Computed values

Crystal, Space group, Functional, Remark, Volume [A^3/atom]
hexagonal GaAuHf, "P-6m2, #187", DFT (LDA), doubtful: the cell's symmetry or starting geometry may have kept it from a lower structure, 17.0